Computed values

crystal & symmetry & theory & result \\
\hline
LaIrBN & P4/nmm & r²SCAN & shear elastic modulus 80.1 GPa; Young's modulus E 211 GPa; Poisson ratio (ν) 0.32; crystal density 10.4 g cm⁻³; inverse volume compressibility 192 GPa; universal elastic anisotropy (AU) 0.29 \\
CaNiGeSi2 & I4mm & r²SCAN & main component Vzz of the EFG tensor at Si 5.40 ×10²¹ V/m²; Si-site field-gradient asymmetry parameter 0.15 \\
CaScAg4 & Cmmm & r²SCAN & mean net atomic charge of Ca from Bader analysis 1.34 e; mean net atomic charge of Sc from Bader analysis 1.55 e; mean net atomic charge of Ag from Bader analysis -0.72 e \\
Hg4TeSe2S & I-42m & r2SCAN+rVV10 & Hg-5d N(EF) per eV per Hg atom 0.001; Te-5s N(EF) per eV per Te atom 0.00; Te-5p N(EF) per eV per Te atom 0.012; Se-4p N(EF) per eV per Se atom 0.010; S-3p N(EF) per eV per S atom 0.008 \\
ScB9N & R-3m & r²SCAN & elastic constant C11 496 GPa; elastic constant C12 109 GPa; elastic constant C13 112 GPa; elastic constant C33 443 GPa; elastic constant C44 158 GPa; elastic constant C14 -44.9 GPa \\
Y7Al & Fm-3m & r²SCAN & E_f 0.01 eV atom⁻¹ \\
Ga5Al4 & I4/mmm & r²SCAN & mean net atomic charge of Ga from Bader analysis -0.41 e; mean net atomic charge of Al from Bader analysis 0.51 e \\
BaGeMoO6 & P312 & r²SCAN & Pugh's ratio B/G 2.66; vl 5.46 km/s; S-wave velocity VS 2.73 km/s; average sound velocity 3.06 km/s; Debye temperature (ΘD) 374 K; κ_min 1.0 W/m-K \\
CoNi2AuAl4 & R-3m & r²SCAN & n(Al 3p) per atom summed over filled states 2.4; Al 3p-band center vs. EF (occupied states) -4.74 eV \\
Pd2Pt2Zn & Immm & r²SCAN & mean net atomic charge of Pd from Bader analysis 0.03 e; mean net atomic charge of Pt from Bader analysis -0.38 e; mean net atomic charge of Zn from Bader analysis 0.70 e \\
C10H18P2Sn & C2/c & r2SCAN+rVV10 shifted to the HSE06 gap & refractive index in the long-wavelength limit 1.97; electronic dielectric constant 3.87; refractive index at 589 nm 2.07; birefringence in the long-wavelength limit 0.177; Δn at 589 nm 0.245; Abbe number (νd) 12 \\
HfZr2N4 & Cmcm & r²SCAN & elastic constant C11 580 GPa; elastic constant C12 107 GPa; elastic constant C13 111 GPa; elastic constant C22 476 GPa; elastic constant C23 168 GPa; elastic constant C33 346 GPa \\
Sc3AlO & Cmcm & r²SCAN & CIE 1976 lightness 72; CIE a* 1; b* coordinate in CIELAB colour space 1; CIELAB chroma C* 1 \\
FeB & Cmcm & r²SCAN & elastic constant C11 410 GPa; elastic constant C12 148 GPa; elastic constant C13 165 GPa; elastic constant C22 495 GPa; elastic constant C23 140 GPa; elastic constant C33 499 GPa \\
Sr2Bi2O5 & P2_1/c & r2SCAN+SOC & spin splitting ΔEVB 0.00 meV; linear-in-k valence-band spin-splitting parameter 0.00 eV Å; spin-splitting energy ΔE (CB) 0.00 meV; linear spin-splitting coefficient of the conduction band 0.00 eV Å \\
MnCo3Al4 & P4/mmm & r²SCAN & cell volume per atom 11.9 Å^3/atom \\
Ti3CoAl2C & Fd-3m & r²SCAN & cell volume per atom 13.2 Å^3/atom \\
Mn6GaGe & P-6m2 & r²SCAN & ρλ along the worst axis 19.4 ×10⁻¹⁶ Ω m²; current spin polarisation P -22 % \\
Ti4GeSi & P4/mcc & r²SCAN & plasma energy 3.06 eV; r.m.s. Fermi speed 3.53 ×10⁵ m/s; bulk resistivity × electron mean free path 20.0 ×10⁻¹⁶ Ω m²; smallest principal plasma frequency 2.50 eV; ħω_p (max) 3.95 eV; resistivity–mean free path product along the best axis 12.5 ×10⁻¹⁶ Ω m² \\
Tl2CaPaTe4 & P2/m & r2SCAN+rVV10 shifted to the HSE06 gap & calculated onset energy in excess of the band gap Eg 0.02 eV; energy at which direct absorption first reaches 10 per micrometre 1.15 eV; direct-transition absorption coefficient α(589 nm) 0.92 per μm; limiting efficiency of a 0.5-micrometre-thick solar cell based on the direct absorption spectrum 26.7 % \\
Be3Mn4Si3O12Se & P-43n & r2SCAN+U & Pugh's ratio B/G 2.60; vl 7.29 km/s; S-wave velocity VS 3.68 km/s; average sound velocity 4.12 km/s; Debye temperature (ΘD) 526 K; κ_min 1.5 W/m-K \\
LaAgCd & P-6m2 & r²SCAN & plasma energy 3.99 eV; r.m.s. Fermi speed 5.33 ×10⁵ m/s; bulk resistivity × electron mean free path 18.7 ×10⁻¹⁶ Ω m²; smallest principal plasma frequency 3.51 eV; ħω_p (max) 4.21 eV; resistivity–mean free path product along the best axis 18.2 ×10⁻¹⁶ Ω m² \\
Ca2La5Y & I4/mmm & r²SCAN & dNN(Ca–Ca) 3.70 angstrom; dNN(La–La) 3.70 angstrom; distance between the nearest lanthanum and yttrium atoms 3.70 angstrom \\
AcTi4S8 & R-3m & r²SCAN & distance between the nearest titanium and sulfur atoms 2.43 angstrom; distance between the nearest actinium and sulfur atoms 2.93 angstrom \\